{"compound": "Ac2Lu2Te3S3", "space_group": "Cm", "method": "HSE06", "energy of mixing from AcLuS3 and AcLuTe3 in the Cmcm structure [meV/atom]": 44.29}